First-principles data

We ran revPBE+D3(BJ) on La(Sr) in SrGa2 (strontium digallide) (P6/mmm, no. 191) (site fraction 1/8) (remark: doubtful: it includes the strain energy of another functional's geometry) and found that its ΔE_sub is -0.4 eV.
When B(C) in CaCN2 (calcium cyanamide) (R-3m, no. 166) (site fraction 1/8) is calculated with r2SCAN, the ΔE_sub is 1.1 eV.
When Mg substituting for Cd in AuCdSn2 (P-3m1) (1 in 9) is calculated with PBE+D3(BJ) (remark: doubtful: it includes the strain energy of another functional's geometry), the ΔE_sub is -0.6 eV.
When Pb(Al) (next to 1 Al and 3 Te) in a sheet of ordered AlTe0.5Se0.5 (site fraction 1/18) is calculated with PBE, the ΔE_sub is 1.6 eV.
When Cd(Ga) (site 1 of 2) in ordered Ga0.4Al0.6As0.8Sb0.2 (Cm, no. 8) (site fraction 1/6) is calculated with revPBE (remark: doubtful: it includes the strain energy of another functional's geometry), the ΔE_sub is 0.8 eV.
We ran r2SCAN on Cd substituting for In in In2Ga4P3Sb3 (Pmm2) (1 in 4) and found that its ΔE_sub is 0.3 eV.
We ran PBE+D3 on Ag substituting for Si in SiO2 (I41/amd) (1 in 10) (remark: doubtful: it includes the strain energy of another functional's geometry) and found that its ΔE_sub is 11.0 eV.
We ran PBEsol on Sr(Ca) in CaB6 (calcium hexaboride) (Pm-3m, no. 221) (site fraction 1/8) (remark: doubtful: it includes the strain energy of another functional's geometry) and found that its ΔE_sub is -0.4 eV.
When Cd(In) in zinc-blende indium(III) phosphide (site fraction 1/16) is calculated with PBE (remark: doubtful), the ΔE_sub is 0.9 eV.
When Ge(Si) in Mn5Si3-type Y5Si3 (site fraction 1/12) is calculated with rev-vdW-DF2 (remark: doubtful: it includes the strain energy of another functional's geometry), the ΔE_sub is -0.3 eV.
We ran PBEsol on Si(Al) in PbAl2O4 (lead aluminate) (Ama2, no. 40) (site fraction 1/12) and found that its ΔE_sub is 1.6 eV.
When Si(Ge) in C5 Ge3 (P-43m, no. 215) (site fraction 1/24) is calculated with PBE, the ΔE_sub is -1.4 eV.
When Ge(Al) in Al1 Mg1 (R-3m, no. 166) (site fraction 1/16) is calculated with PBEsol (remark: doubtful: it includes the strain energy of another functional's geometry), the ΔE_sub is -0.2 eV.
When As(O) (site 4 of 4) in ordered Ba0.5Sr0.5TiO3 (Pm, no. 6) (site fraction 1/18) is calculated with PBE (remark: doubtful: it includes the strain energy of another functional's geometry), the ΔE_sub is 7.4 eV.
We ran PET-MAD-S 1.6 (machine-learned potential) on Ga(Si) (next to 2 Si, 3 Ti and 4 Zr) in ordered Zr0.5Ti0.5Si (Pmn21, no. 31) (site fraction 1/16) and found that its ΔE_sub is 0.5 eV.
We ran revTPSS on Ta substituting for Ti in TiNiSi2 (P4/mmm) (1 in 8) (remark: doubtful: it includes the strain energy of another functional's geometry) and found that its ΔE_sub is 0.9 eV.
We ran PBE on La(Ca) in 6R-calcium disilicide (site fraction 1/8) and found that its ΔE_sub is -0.3 eV.
When Au(Ir) in Ir1 Si1 Ta1 (Pnma, no. 62) (site fraction 1/8) is calculated with PET-OMat-S (machine-learned potential), the ΔE_sub is 1.9 eV.
When Si(P) (site 4 of 5) in ordered Ga0.8Al0.2P (Cm, no. 8) (site fraction 1/15) is calculated with PET-OMat-S+D3(BJ) (machine-learned potential), the ΔE_sub is 2.3 eV.
We ran SevenNet-l3i5 (machine-learned potential) on Se(Te) in maslovite (PtBiTe) (site fraction 1/8) and found that its ΔE_sub is 0.1 eV.
When Cd substituting for Ga in Sc2InGaO6 (R3) (1 in 4) is calculated with r2SCAN (remark: doubtful: it includes the strain energy of another functional's geometry), the ΔE_sub is 4.1 eV.
When In(Ga) (site 2 of 2) in Al2 As3 Ga1 (P3m1, no. 156) (site fraction 1/8) is calculated with PBE, the ΔE_sub is 0.3 eV.
We ran vdW-DF-cx on Zr(Ti) in L12 TiPd3 (Pm-3m, no. 221) (site fraction 1/8) (remark: doubtful: it includes the strain energy of another functional's geometry) and found that its ΔE_sub is -0.6 eV.
When As(Sn) in ordered Sn0.1Si0.9 (R3m, no. 160) (site fraction 1/4) is calculated with r2SCAN+rVV10, the ΔE_sub is -0.2 eV.